Calculated properties

RPBE + harmonic transition-state theory on rescaled rev-vdW-DF2 geometries and vibrations run on outward diffusion of B at the Si/Ti-terminated C54-TiSi2(131) surface, axes a < b < c, 1.4 B atoms/nm², from its most stable site 2.15 to 4.3 Å deep to that up to 2.15 Å deep (remark: not checked against measurements; the saddle leads to a state with a displaced host atom) finished: log10 of the rate constant in s⁻¹ (200 °C) = 7.3, log10 of the rate constant in s⁻¹ (300 °C) = 8.3, log10 of the rate constant in s⁻¹ (400 °C) = 9.0
rev-vdW-DF2 + harmonic transition-state theory run on inward diffusion of H at the stepped Rh(211) surface, the most weakly bound atom of an adsorbed layer of 15.5 H atoms/nm² (11 per cell), with the others left on the surface, from its most stable site on the surface to that up to 2.15 Å deep, no tunneling (remark: not checked against measurements) finished: log10 of the rate constant in s⁻¹ (200 °C) = 4.8, log10 of the rate constant in s⁻¹ (300 °C) = 6.3, log10 of the rate constant in s⁻¹ (400 °C) = 7.3
RPBE + harmonic transition-state theory on rescaled rev-vdW-DF2 geometries and vibrations run on near-surface O diffusion into the Al-terminated RuAl(100) slab, 4 O adatoms per cell (5.6 per nm²), the least tightly bound one going from its lowest-energy adsorbed state to its lowest-energy absorbed state up to 2.15 Å deep, the rest staying on the surface (remark: not checked against measurements; rough, as the saddle is mainly a motion of other atoms; the saddle leads to a state with another adatom moved) finished: log10 of the rate constant in s⁻¹ (200 °C) = -21.5, log10 of the rate constant in s⁻¹ (300 °C) = -15.6, log10 of the rate constant in s⁻¹ (400 °C) = -11.4
RPBE + harmonic transition-state theory on rescaled rev-vdW-DF2 geometries and vibrations run on inward diffusion of B at the Si/Ti-terminated Ti5Si3(0001) surface, 2.1 B atoms/nm², from its most stable site on the surface to that up to 2.15 Å deep (remark: not checked against measurements) finished: log10 of the rate constant in s⁻¹ (200 °C) = 10.5, log10 of the rate constant in s⁻¹ (300 °C) = 10.9, log10 of the rate constant in s⁻¹ (400 °C) = 11.2
r2SCAN+rVV10 + harmonic transition-state theory on rescaled rev-vdW-DF2 geometries and vibrations run on outward diffusion of F at the Si-terminated ZrSi2(021) surface, axes c < a < b, 1.6 F atoms/nm², from its most stable site 2.58 to 5.16 Å deep to that up to 2.58 Å deep (remark: not checked against measurements; the saddle leads to a state with a displaced host atom) finished: log10 of the rate constant in s⁻¹ (200 °C) = 8.6, log10 of the rate constant in s⁻¹ (300 °C) = 9.3, log10 of the rate constant in s⁻¹ (400 °C) = 9.9
BEEF-vdW + harmonic transition-state theory on rescaled rev-vdW-DF2 geometries and vibrations run on O diffusion into the Al/Ni-terminated NiAl(110) surface, 4 O adatoms per cell (5.7 per nm²), the least tightly bound one going from its lowest-energy adsorbed state to its lowest-energy absorbed state up to 2.15 Å deep, the rest staying on the surface (remark: not checked against measurements; metastable, as a structure with another adatom moved lies lower; the saddle leads to a state with another adatom moved) finished: log10 of the rate constant in s⁻¹ (200 °C) = -7.0, log10 of the rate constant in s⁻¹ (300 °C) = -3.5, log10 of the rate constant in s⁻¹ (400 °C) = -1.1
BEEF-vdW + harmonic transition-state theory on rescaled rev-vdW-DF2 geometries and vibrations run on hydrogen diffusion from below toward the Cu(100) surface, 15.4 atoms of H per nm² adsorbed (9 per cell), weakest-bound atom's move from its most favourable site 2.15–4.3 Å below the surface to its most favourable site at most 2.15 Å below, the others remaining on the surface, no tunnelling contribution (remark: not checked against measurements; metastable, as a structure with another adatom moved lies lower; the saddle leads to a state with another adatom moved) finished: log10 of the rate constant in s⁻¹ (200 °C) = 11.0, log10 of the rate constant in s⁻¹ (300 °C) = 11.3, log10 of the rate constant in s⁻¹ (400 °C) = 11.6
RPBE + harmonic transition-state theory on rescaled rev-vdW-DF2 geometries and vibrations run on outward diffusion of C at the ferromagnetic Co(0001) surface, 2.1 C atoms/nm², from its most stable site up to 2.15 Å deep to that on the surface (remark: the same calculation in rev-vdW-DF2 missed its lab check) finished: log10 of the rate constant in s⁻¹ (200 °C) = 2.8, log10 of the rate constant in s⁻¹ (300 °C) = 4.6, log10 of the rate constant in s⁻¹ (400 °C) = 5.9
rev-vdW-DF2 + harmonic transition-state theory run on outward hopping of F atoms at the CoSi2(110) surface with Co/Si termination, initial state: most stable site 2.15–4.3 Å deep, final state: most stable subsurface site down to 2.15 Å, moving atom: the most weakly adsorbed of 4 F per cell (4.9 nm⁻²), others remain adsorbed (remark: not checked against measurements; metastable, as a structure with another adatom moved lies lower) finished: log10 of the rate constant in s⁻¹ (200 °C) = 4.6, log10 of the rate constant in s⁻¹ (300 °C) = 6.1, log10 of the rate constant in s⁻¹ (400 °C) = 7.1
BEEF-vdW + harmonic transition-state theory on rescaled rev-vdW-DF2 geometries and vibrations run on outward diffusion of P at the Si-terminated IrSi(011) surface, axes b < a < c, 1.3 P atoms/nm², from its most stable site 2.15 to 4.3 Å deep to that up to 2.15 Å deep (remark: not checked against measurements; a whole plane shifted sideways, so it may depend on the slab's size; the saddle leads to a state with a displaced host atom) finished: log10 of the rate constant in s⁻¹ (200 °C) = 4.1, log10 of the rate constant in s⁻¹ (300 °C) = 5.6, log10 of the rate constant in s⁻¹ (400 °C) = 6.7
BEEF-vdW + harmonic transition-state theory on rescaled rev-vdW-DF2 geometries and vibrations run on inward diffusion of O at the Ni-terminated δ-Ni2Si(100) surface, axes b < a < c, 1.9 O atoms/nm², from its most stable site on the surface to that up to 2.15 Å deep (remark: not checked against measurements) finished: log10 of the rate constant in s⁻¹ (200 °C) = -15.4, log10 of the rate constant in s⁻¹ (300 °C) = -10.4, log10 of the rate constant in s⁻¹ (400 °C) = -7.0
BEEF-vdW + harmonic transition-state theory on rescaled rev-vdW-DF2 geometries and vibrations run on O diffusion into the Si/Ti-terminated TiSi(210) surface, axes b < c < a, 1.0 O atoms/nm², from its most stable site up to 2.15 Å deep to that 2.15 to 4.3 Å deep (remark: not checked against measurements; a host atom moved far off its site) finished: log10 of the rate constant in s⁻¹ (200 °C) = 0.3, log10 of the rate constant in s⁻¹ (300 °C) = 2.5, log10 of the rate constant in s⁻¹ (400 °C) = 4.0